low-density amorphous InGaZnO4 (4.75 g/cm³), O atom (bonded to 1 In and 2 Ga; 2.76 Å from the defect) at interstitial H (charge -1; as a hydroxyl; nearest metals Zn at 2.6 Å, Zn at 2.6 Å, In at 2.7 Å, Ga at 2.8 Å and Ga at 3.1 Å)
functional: LAK on r2SCAN geometries
remark: such values missed their lab check; a learned potential made the glass; metals trap two of the electrons, and in HSE06 such forms are almost never as stable as charge +1
¹⁷O NMR quadrupolar coupling parameter C_Q: 4.27 MHz